Computed values

compound  symmetry  system  method  remark  surface energy σ [J m⁻²]
Sc$_{3}$Pd$_{2}$  P4/mbm  (100) surface plane, 10.9 Å slab  r2SCAN meta-GGA  -  1.51
Y$_{2}$RuCo  Fm$\bar{3}$m  (110) surface plane, 7.1 Å slab  HSE06 hybrid DFT  doubtful: it includes the strain energy of another functional's geometry  0.93
NaO3  Imm2  (010) surface, 13.5 Å film  DFT (PBEsol)  -  0.50
SrMgPt$_{2}$Zn  I$\bar{4}$m2  (100) surface plane, 8.3 Å slab  DFT-LDA  doubtful: it includes the strain energy of another functional's geometry  1.38